Computed values

[LDA+SOC] trigonal YCl (yttrium monochloride) (P3̄m1, #164): density of states within about 0.2 eV of the Fermi level = 1.369 states/eV per atom, mean Fermi velocity = 2.014 10⁵ m/s